Calculated properties

With r2SCAN, we obtain for AgSnSe2 (space group P4/mmm) a band centre from the Fermi level (filled shells, Se 4p) of -3.06 eV.
Calculations on USb2 (space group P4/nmm) with r²SCAN+rVV10 yield a band centre from the Fermi level (filled shells, Sb 5p) of -2.56 eV.
With r²SCAN+rVV10, we obtain for Cs3LiU2S6 (space group C2/m) a band centre from the Fermi level (filled shells, S 3p) of -3.06 eV.
With r²SCAN+rVV10, we obtain for Hf3Te4S2 (space group P3m1) a band centre from the Fermi level (filled shells, S 3p) of -4.33 eV.